DFT results

Calculations on Ge1 Mn2 Ru1 (F-43m, No. 216) with r²SCAN yield a total magnetic moment per atom of 0.00 μB/atom.